Compound & Space group & Method & Remark & Energy of mixing from HfSn2GeO8 and HfZr2GeO8 in the Pmmm structure [meV/atom] \\
\hline
ordered Hf0.5Zr0.5Sn0.5Ge0.5O4 & Pmmm & r2SCAN meta-GGA & doubtful: it includes the strain energy of another functional's geometry & 1.635 \\